Within GGA-PBEsol, PtPdGeSi [Pm] (-2% uniaxial strain along [100]) is found to have a longest distance from Si to its first shell of neighbours of 2.883 Å and a mean transverse strain of 0.719 %.
γ-Ca$_{2}$SiO$_{4}$ [Pnma] (-1.2% (010) biaxial strain) was studied in GGA-PBEsol, where its longest distance from Si to its first shell of neighbours equals 1.662 Å and its strain normal to the (010) plane equals 1.077 %.